Simulation summary

Formula  Space group  System  Theory  Work function [eV]
ZnRu2W  Fm-3m, no. 225  (110) face, 4.3 Å film  BLYP  4.16
V3W3N4  P4mm  (110) surface, 8.2 Å film  DFT-r2SCAN  3.55
LiVSi2O6  C2/c  (001) surface, 7.4 Å film  DFT-PBEsol  4.65
Ni2Sc3Mg2  -  film with its surfaces parallel to the (110) planes, about 11 Å thick (on the ordered crystal's own axes), with In for the outermost Mg  HSEsol  3.96
ZnCu3Ni4  I4/mmm, no. 139  (100) face, 9.9 Å film  DFT-PBEsol  5.07
AuAsO3  C2/m, no. 12  (100) face, 7.3 Å film  DFT-PBEsol  5.81
MnNi4Ge  -  (100) film, about 11 Å thick (on the ordered crystal's own axes), with Pd for the outermost Ni  DFT-PBEsol  4.71
NaCl-type neptunium arsenide  -  (001) face, 14.3 Å film  PBEsol+SOC  3.63
Ni2H  P-3m1  (10-11) surface, 9.6 Å film  r²SCAN+rVV10  4.87
MnWVTi  F-43m, no. 216  (110) face, 10.6 Å film  DFT-PBEsol  4.63
AlNiYb  P-62m, no. 189  (10-10) face, 5.7 Å film  HSEsol  2.94
PdNb2Si2  P4/mbm, no. 127  (100) face, 9.6 Å film  DFT-HSE06  3.81